Compound  Case  Functional  Remark  C_Q (e²qQ/h) of ¹¹⁵In [MHz]
low-density a-InGaZnO₄ model with ρ = 5.24 g·cm⁻³  In atom (bonded to 5 O at 2.07 to 2.35 Å), defect-free, quenched sample 3  HSE06 on r2SCAN geometries  such values missed their lab check, which had only other elements; a learned potential made the glass  -227